Simulation summary

Q: What does ωB97M-V/C-PCM//B3LYP-D4 with no outer waters and a literature proton hydration energy give for the aqueous equilibrium [Au(OH)(H2O)3]²⁺ ⇌ [Au(OH)2(H2O)2]⁺ + H⁺ (remark: the same calculation in ωB97M-V/SMD missed its lab check)?
A: The pKa at 25 °C is -19.8.

Q: What does ωB97M-V/SMD//B3LYP-D4 with no outer waters and a literature proton hydration energy give for the aqueous-phase deprotonation step [RuO(OH)4] → [RuO3(OH)(H2O)]⁻ + H⁺ (remark: this method missed its lab check; the method's mean absolute error on like measurements is 4.1 log units)?
A: The pKa at 25 °C is 7.6 and the standard Gibbs energy of reaction at 25 °C is 43.4 kJ/mol.

Q: What does ωB97M-V/SMD//B3LYP-D4 with no outer waters and a literature proton hydration energy give for the aqueous equilibrium [WO2(C3H2O4)(OH)(H2O)]⁻ ⇌ [WO2(C3H2O4)(OH)2]²⁻ + H⁺ (ligand, in any protonation state: malonate) (remark: this method missed its lab check; the method's mean absolute error on like measurements is 4.1 log units)?
A: The pKa at 25 °C is 4.1 and the standard Gibbs energy of reaction at 25 °C is 23.4 kJ/mol.

Q: What does r²SCAN-D4/SMD//B3LYP-D4 with no outer waters and a literature proton hydration energy give for the aqueous equilibrium C6H9NO6 ⇌ C6H8NO6⁻ + H⁺ (ligand, in any protonation state: nitrilotriacetate) (remark: the same calculation in ωB97M-V/SMD missed its lab check; the method's mean absolute error on like measurements is 3.4 log units)?
A: The pKa at 25 °C is 2.4.